Task: estimate the harmonic transition-state theory on r²SCAN+rVV10//rev-vdW-DF2 result for Cp-to-CHCHCHCHCH conversion on Pt(111) (both species adsorbed) (remark: the same calculation in rev-vdW-DF2 missed its lab check on barriers).
Answer: log10 of the forward rate constant in s⁻¹ (200 °C) -1.5, log10 of the forward rate constant in s⁻¹ (300 °C) 1.1, log10 of the forward rate constant in s⁻¹ (400 °C) 3.0 and log10 of the backward rate constant in s⁻¹ (300 °C) 3.0

Task: estimate the r²SCAN+rVV10 with HSE06 band edges result for Bi at the Mo position (BiMo) in 3R-MoS₂ (remark: spin-orbit coupling matters here, and is left out; this method missed its lab check).
Answer: transition level above valence band (0/-1) 0.32 eV and transition level below conduction band (0/-1) 1.11 eV